First-principles data

crystal; system; theory; remark; share of the named motion in the band [%]
β-Si3N4(0001) surface terminated with 6.0 NH2 and 6.0 NH per nm²; band of the wag of NH2 bonded to Hf and Si (one mode per cell) at the reacting site after the step N-H* + Hf(NEtMe)4 → N-Hf(NEtMe)3* + HNEtMe, A_cell = 1.5 nm²; r2SCAN+rVV10; the product may have lower forms; 66
dehydrated surface of amorphous SiO2 with strained, exposed silicon sites and free OH groups at 1.4 nm⁻²; "band of the Si-O stretch of O bonded to Hf and Si (mixed with the Hf-O stretch of O bonded to Hf and Si; one mode per cell) at the reacting site after the step O-H* + HfCl4 → O-HfCl3* + HCl, A_cell = 1.5 nm²"; r2SCAN+rVV10; "one small patch, and a learned potential made the glass; the product may have lower forms"; 66